Simulation summary

When Hg-site Au (Au_Hg) in MgHgZnS3 (C2, monoclinic) (1 in every 5 substituted) is calculated with PBEsol (remark: doubtful: it relaxed to a cell whose proportions differ from the given one's by over 8%), the cell spin magnetic moment is 0.951 μ_B and the highest spin magnetic moment among all atomic sites is 0.240 μ_B.

We ran PBEsol on Zn-site vanadium in CdZnTe2 (P3m1, trigonal) (1 in every 9 substituted) and found that its cell spin magnetic moment is 2.961 μ_B and its highest spin magnetic moment among all atomic sites is 2.463 μ_B.

We ran mBJ on the neutral Zr vacancy (V_Zr) in ZrSHCl (R3m, rhombohedral) (28-atom supercell) and found that its cell spin magnetic moment is 0.000 μ_B and its highest spin magnetic moment among all atomic sites is 0.000 μ_B.

We ran rVV10 on W-site Sc (Sc_W) in WMo3Se8 (P-6m2, hexagonal) (1 in every 4 substituted) (remark: doubtful) and found that its cell spin magnetic moment is 0.164 μ_B and its highest spin magnetic moment among all atomic sites is 0.024 μ_B.

We ran r2SCAN+D3(BJ) on As substituting for O (next to 1 W) in wolframite-type MgWO4 (P2/c) (1 in 16) and found that its cell spin magnetic moment is 1 μ_B.

We ran rVV10 on a neutral N interstitial in CaB2N4H16 (C2/m) (69-atom cell) and found that its cell spin magnetic moment is 1 μ_B and its highest spin magnetic moment among all atomic sites is 0.091 μ_B.

When Sn-site Bi (Bi_Sn) in Cd2SnGeP4 (I-4, tetragonal) (1 in every 4 substituted) is calculated with SCAN (remark: doubtful), the cell spin magnetic moment is 0.111 μ_B and the highest spin magnetic moment among all atomic sites is 0.011 μ_B.

We ran r2SCAN on As-site Si (Si_As) (site 3 of 3) in Al7N2As5 (Cm, monoclinic) (1 in every 10 substituted) (remark: doubtful) and found that its cell spin magnetic moment is 0.235 μ_B and its highest spin magnetic moment among all atomic sites is 0.034 μ_B.

When Ga-site Zn (Zn_Ga) (site 2 of 2) in Sc3Ga2Al3N8 (P3m1, trigonal) (1 in every 6 substituted) is calculated with r2SCAN (remark: doubtful: the moment doesn't fit the electron count, so bands are partly filled on this k-mesh), the cell spin magnetic moment is 0.750 μ_B and the highest spin magnetic moment among all atomic sites is 0.130 μ_B.

We ran r2SCAN+D3(BJ) on Te substituting for In in wurtzite InP (P63mc) (1 in 24) and found that its cell spin magnetic moment is 1 μ_B and its highest spin magnetic moment among all atomic sites is 0.268 μ_B.

We ran HSE12s on Cr substituting for W in WPd3Cu2 (P4/mmm) (1 in 4) (remark: doubtful) and found that its cell spin magnetic moment is 2.062 μ_B.

We ran TASK on Si-site Ga (Ga_Si) in silicon dioxide (R-3, rhombohedral) (16.7% Ga substitution) and found that its cell spin magnetic moment is 1 μ_B and its highest spin magnetic moment among all atomic sites is 0.401 μ_B.

We ran HSE06 on N substituting for O (next to 1 Hf and 2 Nb) in HfNb2VO8 (Cmmm) (1 in 16) and found that its cell spin magnetic moment is 5 μ_B and its highest spin magnetic moment among all atomic sites is 1.929 μ_B.

When a neutral O vacancy (site 5 of 5) in Sr4Ti4O11 (Pmm2) (38-atom cell) is calculated with HSE06 (remark: doubtful), the cell spin magnetic moment is 3.981 μ_B.

We ran PBEsol on the neutral Li vacancy (V_Li) (next to 4 Li and 4 Mg) in Li2MgSi (F-43m, cubic) (64-atom supercell) (remark: doubtful: the moment doesn't fit the electron count, so bands are partly filled on this k-mesh) and found that its cell spin magnetic moment is 1.245 μ_B and its highest spin magnetic moment among all atomic sites is 0.052 μ_B.

We ran LDA on neutral F in an interstitial position (F_i) in glaserite-type K3NaMo2O8 (P-3m1, trigonal) (42-atom supercell) and found that its cell spin magnetic moment is 1 μ_B and its highest spin magnetic moment among all atomic sites is 0.664 μ_B.